At the DFT-PBEsol level, SrAuSi₂P₃ (P2₁/m, #11) (remark: doubtful) shows a total (electronic + ionic) dielectric constant of 19.